formula	case	theory	remark	⁴³Ca Fermi contact coupling [MHz]	anisotropic ⁴³Ca hyperfine constant b (A∥ = a + 2b) [MHz]
w-AlN	Ca-for-Al substitution (CaAl), charge 0, spin 1/2, about Cs symmetry, nucleus: Ca with 5 N at 2.18 to 2.91 Å, part of the defect, 2.22 Å from the atom with the most spin	PBEsol on HSE06 geometries	the isotropic part lacks core polarization	6.82	-8.49